Computed values

With DFT (r2SCAN), we obtain for wurtzite AlN co-doped with Mg (8.33% of cation sites) and Si (8.33% of cation sites) ((0001) film at +1% biaxial strain, one quasi-random Al40Mg4Si4N48 cell, uniform polarization reversal through the layered hexagonal structure) (remark: the same calculation in r2SCAN+rVV10 missed its lab check; real films switch at far lower fields) an intrinsic coercive field from the maximum slope of the switching path, forward of 34.8 MV/cm and an intrinsic coercive field for backward switching, from the steepest slope of the energy path of 35.0 MV/cm.

With DFT (LDA), we obtain for polar orthorhombic (Pca21) Hf0.5Zr0.5O2 with Ga on 12.5% of the cation sites and compensating vacancies on 3.12% of the O sites ((111) film at +2% biaxial strain, one quasi-random Hf14Zr14Ga4O62 cell, uniform polarization reversal with oxygen crossing the cation planes, through Pbcm) (remark: the same calculation in r2SCAN+rVV10 missed its lab check; the polar phase is strongly distorted; includes an atom's hop to another site; real films switch at far lower fields) an intrinsic coercive field from the maximum slope of the switching path, forward of 13.4 MV/cm and an intrinsic coercive field for backward switching, from the steepest slope of the energy path of 11.1 MV/cm.

Calculations on the noncentrosymmetric orthorhombic Pca2₁ polymorph of Hf0.5Zr0.5O2 ((101) film at -1% biaxial strain, one quasi-random Hf16Zr16O64 cell, uniform polarization reversal through the tetragonal structure) with DFT (PBEsol) (remark: the same calculation in r2SCAN+rVV10 missed its lab check; real films switch at far lower fields) yield an intrinsic coercive field from the maximum slope of the switching path, forward of 14.3 MV/cm and an intrinsic coercive field for backward switching, from the steepest slope of the energy path of 14.4 MV/cm.

Calculations on wurtzite AlN with Mg on 16.7% of the cation sites and Sn on 16.7% of the cation sites (stress-free, one quasi-random Al32Mg8Sn8N48 cell, uniform polarization reversal through the layered hexagonal structure) with DFT (LDA) (remark: the same calculation in r2SCAN+rVV10 missed its lab check; real films switch at far lower fields) yield an intrinsic coercive field from the maximum slope of the switching path, forward of 24.6 MV/cm and an intrinsic coercive field for backward switching, from the steepest slope of the energy path of 23.5 MV/cm.

Calculations on polar Pca2₁ ZrO2 with cation-site fractions of 6.25% La and 3.12% Mo (stress-free, one quasi-random Zr29La2MoO64 cell, uniform polarization reversal with the polar and spacer layers swapping roles) with DFT (r2SCAN) (remark: the same calculation in r2SCAN+rVV10 missed its lab check; real films switch at far lower fields) yield an intrinsic coercive field from the maximum slope of the switching path, forward of 5.7 MV/cm and an intrinsic coercive field for backward switching, from the steepest slope of the energy path of 5.9 MV/cm.

With DFT (r2SCAN), we obtain for zirconium-doped wurtzite AlN (6.25% of the cation sites) with 2.08% compensating cation vacancies ((0001) film at -2% biaxial strain, one quasi-random Al44Zr3N48 cell, uniform polarization reversal through the layered hexagonal structure) (remark: the same calculation in r2SCAN+rVV10 missed its lab check; real films switch at far lower fields) an intrinsic coercive field from the maximum slope of the switching path, forward of 38.6 MV/cm and an intrinsic coercive field for backward switching, from the steepest slope of the energy path of 38.7 MV/cm.

Calculations on Lu-substituted polar orthorhombic Hf0.5Zr0.5O2 with Lu on 6.25% of cation sites and 1.56% of the O sites vacant to compensate it ((001) film at -2% biaxial strain, one quasi-random Hf15Zr15Lu2O63 cell, uniform polarization reversal with the polar and spacer layers swapping roles) with DFT (PBEsol) (remark: the same calculation in r2SCAN+rVV10 missed its lab check; real films switch at far lower fields) yield an intrinsic coercive field from the maximum slope of the switching path, forward of 10.4 MV/cm and an intrinsic coercive field for backward switching, from the steepest slope of the energy path of 8.9 MV/cm.

Calculations on polar Pca2₁ Hf0.5Zr0.5O2 with cation-site fractions of 9.38% Y and 9.38% V (stress-free, one quasi-random Hf13Zr13Y3V3O64 cell, uniform polarization reversal with oxygen crossing the cation planes, through Pbcm) with DFT (LDA) (remark: the same calculation in r2SCAN+rVV10 missed its lab check; the polar phase is strongly distorted; real films switch at far lower fields) yield an intrinsic coercive field from the maximum slope of the switching path, forward of 11.3 MV/cm and an intrinsic coercive field for backward switching, from the steepest slope of the energy path of 9.3 MV/cm.

With DFT (PBEsol), we obtain for Mg-doped, O-deficient Pca2_1 HfO2 with Mg on 3.12% of cation sites and O vacancies on 1.56% (charge-compensating) plus 1.56% (uncompensated) of the O sites (stress-free, one quasi-random Hf31MgO62 cell, uniform polarization reversal with the polar and spacer layers swapping roles) (remark: the same calculation in r2SCAN+rVV10 missed its lab check; real films switch at far lower fields) an intrinsic coercive field from the maximum slope of the switching path, forward of 16.2 MV/cm and an intrinsic coercive field for backward switching, from the steepest slope of the energy path of 10.7 MV/cm.

With DFT (r2SCAN), we obtain for wurtzite AlN with Sr on 8.33% of the cation sites and Hf on 8.33% of the cation sites (stress-free, one quasi-random Al40Sr4Hf4N48 cell, uniform polarization reversal through the layered hexagonal structure) (remark: the same calculation in r2SCAN+rVV10 missed its lab check; real films switch at far lower fields) an intrinsic coercive field from the maximum slope of the switching path, forward of 35.2 MV/cm and an intrinsic coercive field for backward switching, from the steepest slope of the energy path of 28.8 MV/cm.

Calculations on (Mg, Zr)-codoped wurtzite AlN (25% and 25% of cation sites, respectively) with the dopants ordered into continuous columns parallel to c (stress-free, Al24Mg12Zr12N48 cell, uniform polarization reversal through the layered hexagonal structure) with DFT (PBEsol) (remark: the same calculation in r2SCAN+rVV10 missed its lab check; real films switch at far lower fields) yield an intrinsic coercive field from the maximum slope of the switching path, forward of 7.6 MV/cm and an intrinsic coercive field for backward switching, from the steepest slope of the energy path of 7.7 MV/cm.

Calculations on polar Pca2₁ ZrO2 with cation-site fractions of 3.12% Ba and 3.12% Mo (stress-free, one quasi-random Zr30BaMoO64 cell, uniform polarization reversal through the tetragonal structure) with DFT (r2SCAN) (remark: the same calculation in r2SCAN+rVV10 missed its lab check; real films switch at far lower fields) yield an intrinsic coercive field from the maximum slope of the switching path, forward of 7.4 MV/cm and an intrinsic coercive field for backward switching, from the steepest slope of the energy path of 6.6 MV/cm.

With DFT (PBEsol), we obtain for polar orthorhombic (Pca21) Hf0.5Zr0.5O2 with Zn on 3.12% of the cation sites and compensating vacancies on 1.56% of the O sites ((001) film at 0% biaxial strain, one quasi-random Zr16Hf15ZnO63 cell, uniform polarization reversal through the tetragonal structure) (remark: the same calculation in r2SCAN+rVV10 missed its lab check; real films switch at far lower fields) an intrinsic coercive field from the maximum slope of the switching path, forward of 10.5 MV/cm and an intrinsic coercive field for backward switching, from the steepest slope of the energy path of 9.9 MV/cm.

Calculations on polar orthorhombic Hf0.5Zr0.5O2 (Pca2₁) with C on 1.56% of anion sites, charge-compensated by vacancies on 1.56% of O sites (stress-free, one quasi-random Hf16Zr16CO62 cell, uniform polarization reversal through the tetragonal structure) with r2SCAN+rVV10 (remark: this method missed its lab check; real films switch at far lower fields) yield an intrinsic coercive field from the maximum slope of the switching path, forward of 10.5 MV/cm and an intrinsic coercive field for backward switching, from the steepest slope of the energy path of 8.9 MV/cm.

With r2SCAN+rVV10, we obtain for polar Pca2₁ ZrO2 with cation-site fractions of 6.25% Sc and 3.12% Mo (stress-free, one quasi-random Zr29Sc2MoO64 cell, uniform polarization reversal with oxygen crossing the cation planes, through Pbcm) (remark: this method missed its lab check; real films switch at far lower fields) an intrinsic coercive field from the maximum slope of the switching path, forward of 13.7 MV/cm and an intrinsic coercive field for backward switching, from the steepest slope of the energy path of 13.7 MV/cm.

Calculations on polar orthorhombic (Pca21) HfO2 with Y on 12.5% of the cation sites and compensating vacancies on 3.12% of the O sites, with the dopants filling adjacent cation planes in turn, normal to the polar phase's b axis (stress-free, Hf28Y4O62 cell, uniform polarization reversal with the polar and spacer layers swapping roles) with DFT (PBEsol) (remark: the same calculation in r2SCAN+rVV10 missed its lab check; real films switch at far lower fields) yield an intrinsic coercive field from the maximum slope of the switching path, forward of 10.8 MV/cm and an intrinsic coercive field for backward switching, from the steepest slope of the energy path of 7.5 MV/cm.